First-principles data

- the reaction Ir(CH2CHCH2)2* → Ir(CH2CHCH2)* + CH2CHCH2* on Si-terminated IrSi(011) (axes b < a < c): r2SCAN+rVV10//rev-vdW-DF2 (remark: the same calculation in rev-vdW-DF2 missed its lab check; the barrier may be too low, as DFT didn't follow the whole path) E<sub>a</sub> from the adsorbed reactant 0.54 eV
- W(110) (clean surface), reaction [C2H3O2]* + HfCp2Me2 → Me* + [C2H3O2]Hf(C5H5)2Me* (HfCp2Me2 = bis(cyclopentadienyl)dimethylhafnium) at a full inhibitor layer of acetic acid (bound by AcOH → C2H3O2* + ½ H2; 7.4 per nm²), 1.48 nm² supercell, gas pressure 10 Pa: transition-state theory on r2SCAN+rVV10 (remark: not checked against measurements; from a constrained structure, not a true saddle; the final products' energy is unknown; with estimated vibrations) lg(r<sub>net</sub> / s⁻¹) per site, competing pathways excluded, T = 150 °C -81.5, lg(r<sub>net</sub> / s⁻¹) per site, competing pathways excluded, T = 250 °C -66.6, lg(r<sub>net</sub> / s⁻¹) per site, competing pathways excluded, T = 350 °C -56.6